Formula & Space group & System & Functional & Result \\
\hline
Li$_2$NiPbO$_4$ & P2/m & - & CHGNet 0.3.0 (machine-learned potential) & compression modulus 82 GPa \\
MoCo$_3$SiGe$_3$ & P1 & at 7.5 GPa & PET-OMat-S (machine-learned potential) & volume per atom 12.7 Å³/atom \\